{"formula": "Cu5Ni3", "sg": "P4mm", "xc": "vdW-DF-cx", "density of states within about 0.2 eV of the Fermi energy [states/eV per atom]": 0.922}